| formula | space group | system | method | remark | result |
|---|---|---|---|---|---|
| zirconium trialuminide | #221 | Al excess of 0.2 at.% | PBEsol + dilute-defect thermodynamics | the same calculation in r2SCAN missed its lab check on diffusion in compounds | effective activation energy at 300 °C of diffusion by the Al vacancy, formation plus migration 1.90 eV; effective activation energy at 300 °C of diffusion by the Zr vacancy, formation plus migration 3.40 eV; effective activation energy at 300 °C of diffusion by the Al antisite-vacancy pair, formation plus migration 3.98 eV; effective activation energy at 300 °C of diffusion by the Zr antisite-vacancy pair, formation plus migration 3.83 eV; effective activation energy at 300 °C of diffusion by the Al interstitial, formation plus migration 3.33 eV; effective activation energy at 300 °C of diffusion by the Zr interstitial, formation plus migration 6.19 eV |
| Zr4Al3 | P6/mmm | 0.2 at.% excess Zr | PBEsol + dilute-defect thermodynamics | the same calculation in r2SCAN missed its lab check on diffusion in compounds; a lower path may exist | effective activation energy at 300 °C of diffusion by the Al vacancy, formation plus migration (along c) 7.53 eV; effective activation energy at 300 °C of diffusion by the Zr antisite-vacancy pair, formation plus migration (along c) 6.06 eV; effective activation energy at 300 °C of diffusion by the divacancy, formation plus migration (along c) 6.02 eV; effective activation energy at 300 °C of diffusion by the Al interstitial, formation plus migration (along c) 5.88 eV; effective activation energy at 300 °C of diffusion by the Zr interstitial, formation plus migration (along c) 4.83 eV |